DFT results

crystal, space group, system, functional, remark, substitution energy E_sub [eV]
Pt3S2Se4, -, "Te incorporated on the Se sublattice (site 1 of 2) in a sheet, 1 out of 12", PET-OMat-S (machine-learned potential), -, 0.11
Ba2Ca2PBiO, I4mm, "Rb substituting for Ba (6-fold site), 1 in 10", r²SCAN, doubtful, 1.88
SrAg2S2 (strontium silver sulfide), #70, "Na incorporated on the Sr sublattice, 1 out of 6", GGA-PBEsol, -, 3.25
intermetallic AuCu2Zn, #25, "Ga incorporated on the Zn sublattice, 1 out of 8", r²SCAN, -, 0.11
B-Ta2O5, -, "In incorporated on the Ta sublattice, 1 out of 8", r²SCAN, -, 9.10
2H-SnS2, -, "As incorporated on the S sublattice, 1 out of 18", rev-vdW-DF2, -, 1.94
Nb2Sn3S6Se4, #1, "In incorporated on the Sn sublattice (next to 4 S and 2 Se), 1 out of 6", r2SCAN+D3(BJ), -, -0.21
Mg3Au2In, Pmc21, "Pb substituting for In, 1 in 4", vdW-DF2, doubtful: it includes the strain energy of another functional's geometry, 0.13